First-principles data

Compound & Case & Method & Remark & Quadrupole coupling C_Q of ¹⁷O [MHz] & Field-gradient asymmetry η \\
\hline
a-InGaZnO4 (low density, 5.53 g/cc) & O atom (bonded to 1 In and 2 Ga; to 2 In and 1 Ga without the defect; 2.68 Å from the defect) at interstitial H (charge -1; as H on metal; nearest metals Ga at 1.6 Å, Zn at 1.7 Å, Ga at 3.1 Å, Ga at 3.1 Å and Ga at 3.1 Å) & DFT-r2SCAN & such values missed their lab check; a learned potential made the glass; usually not the lowest form at this charge & 4.26 & 0.29 \\